According to RPBE//r2SCAN+rVV10, the reaction Ga(HCOO)2* + F* + HCOOH(g) → Ga(HCOO)3* + HF(g) at a top Ga atom (originally bonded to 5 F) on GaF3(01-12) at its fivefold site (2.01 nm² slab cell) (remark: not checked against measurements; a state may be metastable) has a reaction energy of the ligand uptake step of 1.13 eV.
According to HSE06-D3(BJ)//r2SCAN+rVV10, the reaction Al* + F* + Hacac(g) → Al(acac)* + HF(g) at a top Al atom (originally bonded to 5 F) on amorphous AlF3 model (1.39 nm² slab cell) (remark: not checked against measurements; one site of one small amorphous model) has a reaction energy of the ligand uptake step of -0.45 eV.
According to rev-vdW-DF2//r2SCAN+rVV10, the reaction Zr(Me2amd)2* + H(Me2amd)(g) → Zr(Me2amd)3* + H* (on O) (Me2amd = N,N'-dimethylacetamidinate) at a top Zr atom (originally bonded to 6 O) on clean monoclinic ZrO2(-111) surface (1.33 nm² slab cell) (remark: not checked against measurements; a state may be metastable; crowded by its periodic images; the last uptake includes an O atom's return to its site) has a reaction energy of the ligand uptake step of -0.56 eV.
At the rev-vdW-DF2//r2SCAN+rVV10 level, the reaction HfI3* + F* + SiI4(g) → HfI4* + SiFI3(g) at a top Hf atom (originally bonded to 6 F) on HfF4(100) (1.52 nm² cell) (remark: not checked against measurements) shows a reaction energy of the ligand uptake step of 0.42 eV.
At the r2SCAN+rVV10 level, the reaction Al(PMe3)* + PMe3(g) → Al(PMe3)2* at a top Al atom (originally bonded to 2 O and 2 F) on amorphous Al2O3 with 7.2 F/nm² (1.11 nm² slab cell) (remark: not checked against measurements; a state may be metastable; crowded by its periodic images; one patch of a glass that a learned potential made; the surface is metastable, as it has a lower form) shows a reaction energy of the ligand uptake step of -0.23 eV.
According to rev-vdW-DF2//r2SCAN+rVV10, the reaction Zr* + F* + HI(g) → ZrI* + HF(g) at a top Zr atom (originally bonded to 6 F) on β-ZrF4 (-111) facet (1.80 nm² slab cell) (remark: not checked against measurements) has a reaction energy of the ligand uptake step of 0.44 eV.
According to rev-vdW-DF2//r2SCAN+rVV10, the reaction Mg* + Hdmae(g) → Mg(dmae)* + H* (on O) (dmae = 2-dimethylaminoethoxide) at a top Mg atom (originally bonded to 5 O) on bare MgO(100) (1.41 nm² cell) (remark: not checked against measurements) has a reaction energy of the ligand uptake step of -0.85 eV.
At the rev-vdW-DF2//r2SCAN+rVV10 level, the reaction Hf* + F* + SiCl4(g) → HfCl* + SiFCl3(g) at a top Hf atom (originally bonded to 5 F and 1 O) on amorphous HfO2 with 6.7 F/nm² (1.19 nm² slab cell) (remark: not checked against measurements; one patch of a glass that a learned potential made; the surface is metastable, as it has a lower form) shows a reaction energy of the ligand uptake step of -0.23 eV.